## orthorhombic Ba₂RhPt₂(010) [Cmce, No. 64]
DFT-r2SCAN results
work function: 2.15 eV

## MgCu2-type CaAl₂
DFT-PBE results
density: 2.43 g/cm3
E_coh: 3.25 eV atom⁻¹
electronic density of states at the Fermi level N(EF): 0.45 per eV per atom
measured: density = 2.405 g/cm³ (X-ray density)

## cubic ThMg₂(311) [Fd-3m, No. 227]
DFT-PBE results
E_surf: 0.97 J/m2

## Pt2InSn2 [P63mc]
DFT-r2SCAN results
atomic volume: 21.4 Å³ per atom

## cubic LuZrOs₂ [Fm-3m, No. 225]
DFT-r2SCAN results
E_f: -0.45 eV atom⁻¹

## HfPd2Au [I4/mmm]
DFT-r2SCAN results
atomic volume: 16.5 Å³ per atom

## hexagonal HgTiTe₂ [P6₃/mmc, No. 194]
DFT-r2SCAN results
E_f: -0.52 eV atom⁻¹

## trigonal Mg₁₅Os₆Sb₂H₃₆ [P-3m1, No. 164]
DFT-r2SCAN results
density: 5.19 g/cm3
energy relative to competing phases: 3 meV per atom
E_coh: 3.18 eV atom⁻¹

## Hf2Br6Cl [P-1]
vdW-DF-cx results
density: 5.31 g/cm3
energy relative to competing phases: 28 meV per atom

## ZnTe:P (N_P = 10^16.6 cm⁻³, T_growth = 700 °C, anion share = 0.3)
VASP (PBEsol) results
log10 of the hole concentration in cm⁻³: 17.66
acceptor ionisation energy: 0.0447 eV
supersaturation (μ − μ_sat): -1.02 eV

## cubic CaAu(110) [Pm-3m, No. 221]
DFT-PBE results
work function: 2.94 eV

## CuBr:Na (N_Na = 10^16 cm⁻³, T_growth = 190 °C, anion share = 0.74)
VASP (PBEsol with hybrid band edges) results
log10 of the hole concentration in cm⁻³: 15.19
acceptor ionisation energy: 0.238 eV
compensating charge density (log10 of the value in cm⁻³): 19.2
decimal logarithm of the solubility in atoms per cubic centimetre: 17.75
supersaturation (μ − μ_sat): -0.161 eV